Task: estimate the PBE0-D3(BJ)//ωB97X-D3(BJ) result for the gas-phase dissociative ionization e⁻ + HfCl3(NSi2H6) → HfCl2(NSi2H6) + Cl⁺ + 2 e⁻ (remark: not checked against measurements).
Answer: thermochemical onset at 0 K 18.21 eV

Q: What does B2GP-PLYP-D3(BJ)//ωB97X-D3(BJ) give for the gas-phase ion-pair formation e⁻ + LaCl2(NEtMe) → LaCl(NEtMe)⁺ + Cl⁻ + e⁻ (remark: not checked against measurements)?
A: The thermochemical onset at 0 K is 6.96 eV.

Q: What does CCSD(T)//ωB97X-D3(BJ) give for the gas-phase electron–CHF2O collision process yielding the HCOF⁺ fragment ion, a neutral F atom and 2 free electrons (parent molecule: difluoromethoxy radical) (remark: not checked against measurements)?
A: The thermochemical onset at 0 K is 13.35 eV.

Task: estimate the B2GP-PLYP-D3(BJ)//ωB97X-D3(BJ) result for the gas-phase DEA pathway of FeCl2(CO)2 with FeCl2(CO)⁻ as the ionic fragment and CO as the neutral fragment (remark: not checked against measurements; spin-contaminated).
Answer: thermochemical onset at 0 K -1.45 eV

Q: What does PBE0-D3(BJ)//ωB97X-D3(BJ) give for the gas-phase dissociative ionization e⁻ + CF3NO → CF2NO⁺ (much stretched) + F + 2 e⁻ (parent molecule: trifluoronitrosomethane) (remark: a ground state's spin is unsure; DFT may falsely share the charge between the ion's pieces)?
A: The thermochemical onset at 0 K is 13.90 eV.

Task: estimate the CCSD(T)//ωB97X-D3(BJ) result for the electron-impact fragmentation of ZrH2F gas into the cation ZrH2⁺ and the atomic anion F⁻ (remark: not checked against measurements).
Answer: thermochemical onset at 0 K 10.63 eV

Task: estimate the r2SCAN-D4//ωB97X-D3(BJ) result for the gas-phase DEA pathway of Mn(OH)(CO)3 with Mn(CO)3⁻ as the ionic fragment and OH as the neutral fragment (remark: not checked against measurements; the double hybrid and the other functionals disagree; a ground state's spin is unsure).
Answer: thermochemical onset at 0 K 2.74 eV

Q: What does PBE0-D3(BJ)//ωB97X-D3(BJ) give for gas-phase negative ion formation via e⁻ + TeOBr → TeBr⁻ + O (remark: not checked against measurements)?
A: The thermochemical onset at 0 K is 1.21 eV.

Task: estimate the CCSD(T)//ωB97X-D3(BJ) result for gas-phase negative ion formation via e⁻ + InHF → InF⁻ + H (remark: not checked against measurements).
Answer: thermochemical onset at 0 K 0.44 eV

Task: estimate the r2SCAN-D4//ωB97X-D3(BJ) result for the gas-phase dissociative ionization e⁻ + GeCl3(NH2) → GeCl3⁺ + NH2 + 2 e⁻ (remark: not checked against measurements).
Answer: thermochemical onset at 0 K 11.88 eV

Task: estimate the ωB97M-V//ωB97X-D3(BJ) result for the gas-phase dissociative ionization e⁻ + SiH(NHMe) → SiH + NHMe⁺ (rearranged) + 2 e⁻ (remark: not checked against measurements).
Answer: thermochemical onset at 0 K 10.30 eV

Q: What does r2SCAN-D4//ωB97X-D3(BJ) give for the gas-phase ion-pair formation e⁻ + Si(OtBu)2 → Si(OtBu)⁺ + OtBu⁻ + e⁻ (remark: not checked against measurements)?
A: The thermochemical onset at 0 K is 8.83 eV.

Task: estimate the r2SCAN-D4//ωB97X-D3(BJ) result for the gas-phase dissociative ionization e⁻ + PbCl → Pb + Cl⁺ + 2 e⁻ (remark: not checked against measurements; an atom's spin-orbit lowering may be too small).
Answer: thermochemical onset at 0 K 16.39 eV

Q: What does r2SCAN-D4//ωB97X-D3(BJ) give for the gas-phase dissociative electron attachment e⁻ + Ta(NtBu)Cl → Ta(NtBu)⁻ + Cl (remark: not checked against measurements)?
A: The thermochemical onset at 0 K is 4.20 eV.

Q: What does r2SCAN-D4//ωB97X-D3(BJ) give for the gas-phase dissociative ionization e⁻ + Si(NMe2)3(OH) → Si(NMe2)3⁺ + OH + 2 e⁻ (remark: not checked against measurements)?
A: The thermochemical onset at 0 K is 10.46 eV.

Q: What does r2SCAN-D4//ωB97X-D3(BJ) give for the gas-phase electron–IrOI2 collision process yielding the IrI2⁺ fragment ion, a neutral O atom and 2 free electrons (remark: not checked against measurements; a ground state's spin is unsure)?
A: The thermochemical onset at 0 K is 13.68 eV.